According to r2SCAN meta-GGA, Tm3Pd2Hg3 [P-62m] (remark: 4f moments left out) has a magnetic moment of 0.00 Bohr magnetons per atom. At the revTPSS level, Rh4Si5 [P2_1/m] shows a magnetic moment of 0.00 Bohr magnetons per atom. According to r2SCAN meta-GGA, CrCo6Ga5 [Cmmm] has a magnetic moment of 0.00 Bohr magnetons per atom. According to r²SCAN+rVV10, Ca4MgAl2Si3O14 [P1] has a magnetic moment of 0.00 Bohr magnetons per atom. According to r2SCAN meta-GGA, Ti3Tc2Pd [P4/mmm] has a magnetic moment of 0.00 Bohr magnetons per atom. According to DFT (PBEsol), Ta3In [Pm-3n] has a magnetic moment of 0.00 Bohr magnetons per atom. At the r2SCAN meta-GGA level, KPd2P4 [I4/mmm] shows a magnetic moment of 0.00 Bohr magnetons per atom. At the r²SCAN+rVV10 level, Pt(CH5N)2(C5H6ON3)2·4H2O [P-1] shows a magnetic moment of 0.00 Bohr magnetons per atom. At the r2SCAN meta-GGA level, Pt2Ag [P-3m1] shows a magnetic moment of 0.00 Bohr magnetons per atom. At the r²SCAN+rVV10 level, ThAg2 [P6/mmm] shows a magnetic moment of 0.00 Bohr magnetons per atom. At the r2SCAN meta-GGA level, Ba2NiUO6 [Fm-3m] (remark: the magnetic order is undecided) shows a magnetic moment of 0.00 Bohr magnetons per atom. According to r²SCAN+rVV10, Zn4MnIn2Te8 [I-4m2] has a magnetic moment of 0.00 Bohr magnetons per atom. According to r²SCAN+rVV10, RuIn31Sb32 [P-43m] has a magnetic moment of 0.00 Bohr magnetons per atom. At the r2SCAN meta-GGA level, DyRhCu [Imma] (remark: 4f moments left out) shows a magnetic moment of 0.00 Bohr magnetons per atom. According to r2SCAN meta-GGA, Al16Ti7TcO40 [Fmm2] (remark: the magnetic order is undecided) has a magnetic moment of 0.05 Bohr magnetons per atom. According to r2SCAN meta-GGA, NdMoBO6 [P2_1/c] (remark: 4f moments left out) has a magnetic moment of 0.00 Bohr magnetons per atom. At the r2SCAN meta-GGA level, SrSc4Pt5 [P4/mmm] shows a magnetic moment of 0.00 Bohr magnetons per atom. At the r2SCAN meta-GGA level, Na2MnAs2 [Ibam] shows a magnetic moment of 0.60 Bohr magnetons per atom. At the r2SCAN meta-GGA level, SrCu4Al2 [I4/mcm] shows a magnetic moment of 0.00 Bohr magnetons per atom. According to r2SCAN meta-GGA, Y4CO3 [Pm-3m] has a magnetic moment of 0.00 Bohr magnetons per atom. At the r2SCAN meta-GGA level, LaNi5In [P6_3/mmc] (remark: the magnetic order is undecided) shows a magnetic moment of 0.20 Bohr magnetons per atom. At the r²SCAN+U+rVV10 level, Cs3Mo2Cl9 [P6_3/mmc] shows a magnetic moment of 0.00 Bohr magnetons per atom. According to DFT (PBEsol), CaRu2Al2B [P4/mmm] has a magnetic moment of 0.00 Bohr magnetons per atom. At the r2SCAN meta-GGA level, carlfriesite (CaTe3O8) shows a magnetic moment of 0.00 Bohr magnetons per atom.